Simulation summary

HSE06 hybrid DFT run on Ge:ZrO2, monoclinic P21/c, with Ge on 3.12% of cation sites and uncompensated V_O on 1.56% of O sites, σ = 0, single SQS configuration, Zr31GeO63 (remark: not checked against measurements) finished: short lattice constant of the pseudocubic cell = 5.146 Å, median of the three pseudocubic lattice parameters = 5.207 Å, long-axis lattice parameter of the pseudocubic cell = 5.328 Å
DFT-LDA run on HfO2 + 6.25 at.% Sc + 6.25 at.% Nb (cation basis), orthorhombic Pbca, antipolar, σ = 0, single SQS configuration, Hf28Sc2Nb2O64 (remark: not checked against measurements) finished: short lattice constant of the pseudocubic cell = 4.936 Å, median of the three pseudocubic lattice parameters = 4.992 Å, long-axis lattice parameter of the pseudocubic cell = 5.166 Å
r2SCAN meta-GGA run on monoclinic (P21/c) ZrO2 with Ti on 12.5% of the cation sites, clamped to the polar phase's (001) plane at +2% biaxial strain, in its own lowest orientation, one quasi-random Zr28Ti4O64 cell (remark: not checked against measurements) finished: short lattice constant of the pseudocubic cell = 5.117 Å, median of the three pseudocubic lattice parameters = 5.130 Å, long-axis lattice parameter of the pseudocubic cell = 5.401 Å
DFT (PBEsol) run on Mn-doped monoclinic HfO2 (P21/c) with Mn on 9.38% of cation sites and charge-compensating vacancies on 4.69% of O sites, σ = 0, single SQS configuration, Hf29Mn3O61 (remark: not checked against measurements) finished: short lattice constant of the pseudocubic cell = 5.115 Å, median of the three pseudocubic lattice parameters = 5.135 Å, long-axis lattice parameter of the pseudocubic cell = 5.282 Å